Task: estimate the rev-vdW-DF2 result for a 4-atom Ni cluster on α-cristobalite SiO2(101) at 4.9 F nm⁻² (no chemical reaction with the support) (remark: the same calculation in r2SCAN+rVV10 missed its lab check).
Answer: energy of the heaped or upright form less the flat-lying form -0.85 eV

Q: What does DFT (PBEsol) give for a 5-atom Ni cluster on the bare MgO(100) surface (no chemical reaction with the support) (remark: the same calculation in r2SCAN+rVV10 missed its lab check; the flat form isn't level)?
A: The energy of the heaped or upright form less the flat-lying form is -1.53 eV.

Task: estimate the RPBE result for cluster of 6 Pd atoms on Cu(111) (no chemical reaction with the support) (remark: the same calculation in r2SCAN+rVV10 missed its lab check; a larger cell may hold a lower, longer shape).
Answer: energy of the heaped or upright form less the flat-lying form 0.74 eV

Q: What does r2SCAN+rVV10 give for cluster of 5 Ta atoms on Ir(111) (no chemical reaction with the support) (remark: this method missed its lab check; the program warned about an electronic state)?
A: The energy of the heaped or upright form less the flat-lying form is 1.09 eV.

Q: What does r2SCAN+rVV10 give for a cluster of 2 Au atoms on the clean Ti termination of TiN(111) (no chemical reaction with the support) (remark: this method missed its lab check; the program warned about an electronic state; the slab's magnetism may be an artefact)?
A: The energy of the heaped or upright form less the flat-lying form is 2.63 eV.

Q: What does DFT (PBEsol) give for a 4-atom W cluster on Ag(111) (unreacted with the surface) (remark: the same calculation in r2SCAN+rVV10 missed its lab check)?
A: The energy of the heaped or upright form less the flat-lying form is 0.27 eV.

Q: What does DFT (PBEsol) give for a 6-atom Nb cluster on W(110) (unreacted with the surface) (remark: the same calculation in r2SCAN+rVV10 missed its lab check)?
A: The energy of the heaped or upright form less the flat-lying form is 1.68 eV.

Task: estimate the HSE06+D3(BJ)//r2SCAN+rVV10 result for Al_6/4H-SiC(0001) with each topmost Si atom capped by one H (no chemical reaction with the support) (remark: the same calculation in r2SCAN+rVV10 missed its lab check; a larger cell may hold a lower, longer shape).
Answer: energy of the heaped or upright form less the flat-lying form -0.79 eV

Task: estimate the HSE06+D3(BJ)//r2SCAN+rVV10 result for a 2-atom Ni cluster on single-layer hexagonal BN (no chemical reaction with the support) (remark: the same calculation in r2SCAN+rVV10 missed its lab check; the program warned about an electronic state).
Answer: energy of the heaped or upright form less the flat-lying form -0.11 eV

Q: What does r2SCAN+rVV10 give for a 3-atom nickel nucleus on the surface of monolayer MoS2 (no chemical reaction with the support) (remark: this method missed its lab check)?
A: The energy of the heaped or upright form less the flat-lying form is 1.13 eV.

Q: What does DFT (PBEsol) give for Ti_6 on tetragonal W2N (β-Mo2N type), clean (001) surface (no chemical reaction with the support) (remark: the same calculation in r2SCAN+rVV10 missed its lab check; a larger cell may hold a lower, longer shape; rests on an intact structure that is metastable against reacting with the surface; the surface is metastable, as it has a lower form)?
A: The energy of the heaped or upright form less the flat-lying form is 1.17 eV.

Task: estimate the r2SCAN+rVV10 result for cluster of 6 Ir atoms on Rh(111) (no chemical reaction with the support) (remark: this method missed its lab check; a larger cell may hold a lower, longer shape; the program warned about an electronic state; the slab's magnetism may be an artefact).
Answer: energy of the heaped or upright form less the flat-lying form 1.00 eV